crystal, symmetry, system, functional, remark, result
FeCoTe2, P-4m2, "sheet, 1 layer", rev-vdW-DF2, doubtful, electron work function 4.15 eV
Ru6NbTa, "C2/m, No. 12", "neutral vacant Ta site (VTa), 32-atom supercell, referenced to the pure elements", PW91, doubtful: it includes the strain energy of another functional's geometry, E_form 3.36 eV
Si5C, "I-4m2, No. 119", -, DFT (PBEsol), -, mean atomic volume 16.3 Å³/atom
WGeSi, "Cm, No. 8", "Bi dopant on a Ge site (BiGe) (next to 1 Ge, 4 Si and 5 W), doped with 16.7% bismuth", DFT (PBE), -, density of electronic states g(E) within roughly 0.4 eV on either side of the Fermi level 0.272 states/eV per atom